Within r2SCAN, a Zn-on-Si substitution (Zn_Si) in 4H-silicon carbide in #186 (4H polytype, -2 charge state, Si site with 4 C neighbors at 1.89–1.90 Å) (remark: such values missed their lab check; the frozen core may make Si's shifts 10 to 20% too large) is found to have a ΔEB(Si 2p) relative to the perfect crystal (initial state, mean of 11 atoms 3.1 Å from the defect centre) of -0.97 eV.
Within r2SCAN+rVV10, the etch step CHF3(g) → CHF2 (on 1 Rh) + F (on 1 Rh) (CHF3 breaking its C-F bond) on bare Rh(111) (0.99 nm² cell) (remark: not checked against measurements; a lower path may exist; r2SCAN+rVV10's magnetism here may be an artefact) is found to have an intrinsic activation energy (relative to the adsorbed reactant) of 1.94 eV, a transition state energy with respect to the separated reactants of 1.64 eV, a transition-state energy relative to the final state, ETS − EFS of 1.98 eV and an overall energy barrier (largest energy rise from any state to any later state) of 1.94 eV.
[Hg(NO3)(H2O)5]+ in aqueous media (octahedral, singlet, ligand bound by 1 O; ligand, in any protonation state: nitrate) was studied in ωB97M-V/SMD//B3LYP-D4 with 12 explicit outer waters, where its summed IAO partial charge of the outer waters equals 0.41 e.
the reaction CH3OH* + Cl* → CH3O* + HCl* on the Ir(111) surface was studied in RPBE//rev-vdW-DF2 (remark: the top lies below the separated reactants or products), where its E_act vs. separately adsorbed reactants equals 1.31 eV.
Cl occupying the oxygen site in a-InGaZnO4 cooled from the melt at 270 K/ps (O site originally coordinated by three Zn at 1.89, 1.95 and 2.10 Å and one In at 2.17 Å) was studied in HSE06 (relaxed in HSE06) (remark: a learned potential made the glass; not checked against measurements; one site in one model; includes a lasting rearrangement of the glass), where its energy of reaction of ½Cl2 with the oxygen vacancy of charge 0 to give a filled site of charge +1 (Fermi level at the bottom of the conduction band, negative if energetically favourable) equals -2.39 eV and its energy of reaction of ½Cl2 with the oxygen vacancy of charge +2 to give a filled site of charge +1 (Fermi level at the bottom of the conduction band, negative if energetically favourable) equals -3.10 eV.
Within ωB97M-V//ωB97X-D3(BJ), the gas-phase oxygen transfer Ir(C2H4)Cp + N2O → IrO(C2H4)Cp + N2 (remark: this method missed its lab check on activation energies; spin-contaminated) is found to have an activation enthalpy at 298 K relative to the separated reactants on the singlet surface of 39.7 kJ mol⁻¹.
The etch reaction LaF3(s) + 3 CH3COOH(g) → La(CH3COO)3(g) + 3 HF(g) of bulk solid LaF3 in P-3c1 was studied in rev-vdW-DF2//r2SCAN+rVV10 (remark: only r2SCAN+rVV10 has a lab check's verdict), where its energy change of the overall reaction per etched atom equals 3.80 eV.
Within r2SCAN+rVV10, a free-standing (101) film of 2 cation layers cut from tetragonal (P42/nmc) HfO2 (indexed on a 3.6 × 3.6 × 5.2 Å cell, in-plane lattice relaxed, with areas as cut, bare) (remark: not checked against measurements; the film left that phase as it relaxed, and what it became depends on the search) is found to have a cation interlayer distance d_1,2, counted from the surface and averaged over the two sides of the slab of 3.051 angstrom.